First-principles data

Q: What does PBEsol give for PtZr$_3$S$_6$Se$_2$ (space group R-3m)?
A: The mean atomic volume is 22.2 Å^3/atom.